With transition-state theory on r²SCAN+rVV10, we obtain for HfCl4 adsorbed on a full inhibitor layer of trichloro(propyl)silane (bound by Si(nPr)Cl3 → SiC3H7Cl2* + Cl*; 2.0 per nm²), less one molecule per cell, on bare Cu(111) (1.48 nm² cell, gas at 10 Pa) (remark: not checked against measurements; with estimated vibrations) a log10 of the equilibrium fractional coverage by the intact molecule at 250 °C, ignoring reactions of 0.0.
With r²SCAN-D4/SMD//B3LYP-D4, we obtain for the aqueous oxidation of the Si-Si bond of Si(OH)3-SiH3 (a cluster model of silicon) by peracetic acid (3 further explicit waters, etchant at 1 mol/L, multistep oxidation) (remark: this method missed its lab check) a G(reactant complex) − G(separated reactants) at 25 °C of 9.7 kJ/mol, a ΔG of TS1 for Si-O bond formation at 25 °C with respect to the separate reactants of 75.1 kJ/mol, a ΔG(separated reactants → intermediate adduct) at 25 °C of 43.3 kJ/mol, a ΔG‡ of TS2 measured from the separated reactants at 25 °C (Si–O formation with Si–Si and O–O scission) of 36.1 kJ/mol and a free energy of the product complex with respect to the isolated reactants at 25 °C of -529.9 kJ/mol.